First-principles data

[DFT-PBEsol] TaAu2Cu (space group P4/mmm), neutral O interstitial, 32-atom cell, from the pure elements: E_form = -1.9 eV
[HISS] GdCrO3 (space group Pnma), (100) surface, 11.0 Å film (remark: not the ground state; doubtful: it includes the strain energy of another functional's geometry): surface energy = 1.7 J/m^2
[DFT (LDA)] NiPtSi4 (space group P4/mmm): density of electronic states g(E) within roughly 0.4 eV on either side of the Fermi level = 0.298 states/eV per atom
[DD-r2SCANH] La2Zr2O7 (space group Fd-3m): computed widest DOS gap near the Fermi level EF = 6.471 eV, computed occupied-unoccupied gap = 6.471 eV
[r2SCAN+D3(BJ)] HfTiVSe6 (space group Cm), sheet, 2 layers: vacuum work function = 5.8 eV
[SevenNet-l3i5 (machine-learned potential)] Ti3GeC (space group Cmcm): mean atomic volume = 14 Å3/atom
[DFT-r2SCAN] barium gold tin arsenide (Ba2Au2SnAs) (space group P-6m2), neutral Ba vacancy defect, pure-element reservoirs, 24-atom supercell: E_form = 4.0 eV
[DFT-r2SCAN] scandium nickel phosphide (Sc3Ni7P4) (space group C2/m), Mn-on-Ni substitution (site 2 of 4), 1-in-14 replacement: density of electronic states g(E) within roughly 0.4 eV on either side of the Fermi level = 0.522 states/eV per atom, spin polarization near the Fermi level = 3.37 %, total magnetic moment per cell = 4.514 μ_B, largest on-site spin moment = 3.345 μ_B
[r2SCAN+rVV10] YZnGa2 intermetallic (space group P4/mmm): density of electronic states g(E) within roughly 0.4 eV on either side of the Fermi level = 0.312 states/eV per atom
[DFT-r2SCAN] FeCo4Pt, (10-10) film, about 10 Å thick, with Ni for the outermost Co: density of electronic states g(E) within roughly 0.2 eV on either side of the Fermi level = 0.870 states/eV per atom, spin polarization near the Fermi level = -68.09 %, largest on-site spin moment = 3.224 μ_B
[DFT-r2SCAN] Mg3ZnAl intermetallic (space group C2/m), (100) surface, 10.4 Å thin film: surface energy = 0.7 J/m^2
[DFT-r2SCAN] PuAl2 intermetallic (space group Fd-3m): computed occupied-unoccupied gap = 0.035 eV
[vdW-DF2] Sc4TaP4N (space group Immm): ΔHf = -1.3 eV atom⁻¹
[DFT-r2SCAN] calcium copper arsenide (CaCuAs) (space group P-6m2), neutral As vacancy defect, cell size N_atoms = 24: density of electronic states g(E) within roughly 0.4 eV on either side of the Fermi level = 0.270 states/eV per atom
[HISS] barium ruthenium vanadium oxide (BaRuV2O8) (space group P-3m1), (10-10) surface, 4.8 Å thin film (remark: doubtful: this k-mesh is coarse for a metal): conduction band minimum below the vacuum level = 4.6 eV
[SCAN] rubidium magnesium gold telluride (RbMgAuTe2) (space group C2/m), neutral Rb-on-Au antisite, pure-element reservoirs, 30-atom supercell (remark: doubtful: it includes the strain energy of another functional's geometry): E_form = -1.3 eV
[DFT-r2SCAN] InAu2Sb (space group Pmmn): lattice parameter along the a axis = 4.414 Å, length of lattice vector b = 5.576 Å, unit-cell parameter c = 7.465 Å
[r2SCAN+D3(BJ)-ATM+SOC] titanium copper germanide (TiCu2Ge) (space group P4/mmm): ΔHf = -0.3 eV atom⁻¹
[HISS] BaScAgS2Se (space group Cmcm), (110) surface, 7.7 Å film: computed direct band gap = 3.268 eV
[PBEsol+D3] AlICl6 (space group P21), Te-on-I substitution, 1-in-6 replacement: total magnetic moment per cell = 1 μ_B, largest on-site spin moment = 0.629 μ_B
[DFT-PBEsol] perovskite ZnGeO3 (space group Pnma), Mo-on-Ge substitution, 1-in-8 replacement: total magnetic moment per cell = 1.926 μ_B, largest on-site spin moment = 1.073 μ_B
[vdW-DF-cx] Sc5S7 (space group C2/m): density of electronic states g(E) within roughly 0.4 eV on either side of the Fermi level = 0.255 states/eV per atom
[DFT-PBEsol] AlB3PSb3 (space group Pm): density of electronic states g(E) within roughly 0.4 eV on either side of the Fermi level = 0.193 states/eV per atom
[DFT-PBEsol] UPS (100) surface (space group P4/nmm), 3.7 Å thin film: mean nearest-neighbour distance = 2.526 Å, film thickness t from the outermost nuclear positions = 3.284 Å, closest atom–atom distance = 2.287 Å
[HISS] BaCoTe2O8 (space group C2/m), (100) surface, 8.4 Å film: net spin moment = 0.2 Bohr magnetons per atom
[DFT-r2SCAN] thorium zirconium oxide (ThZr2O6) (space group C2/m): ΔHf = -3.8 eV atom⁻¹
[DFT-r2SCAN] In4P3Sb (space group P1), Sn-on-Sb substitution, 1-in-4 replacement: lattice parameter along the a axis = 4.219 Å, length of lattice vector b = 7.458 Å, unit-cell parameter c = 7.495 Å, average of the 4 shortest interatomic distances from the doping site = 2.758 Å, change in cell volume per atom = -0.110 %
[PET-OMAD-S (machine-learned potential)] hafnium tin nitride (Hf2SnN4) (space group Cmcm): ΔHf = -1.0 eV atom⁻¹
[DFT-PBEsol] FeRh2Al3 intermetallic (space group P4/mmm), neutral Fe-on-Rh antisite, cell size N_atoms = 24: density of electronic states g(E) within roughly 0.4 eV on either side of the Fermi level = 0.591 states/eV per atom, spin polarization near the Fermi level = -29.94 %, total magnetic moment per cell = 1.719 μ_B, largest on-site spin moment = 0.611 μ_B
[PET-OMat-S (machine-learned potential)] Eu2SiS4 (space group P21/m), neutral Eu vacancy (site 1 of 2), 28-atom cell, from the pure elements: E_form = 3.5 eV
[DFT (LDA)] Pd5Au4Ag2 intermetallic (space group P-1), (100) surface, 4.8 Å thin film: vacuum work function = 5.5 eV
[DFT-HSE06] K2CdSnS4 (space group I-4), (100) surface, 10.9 Å film: conduction band minimum below the vacuum level = 3.5 eV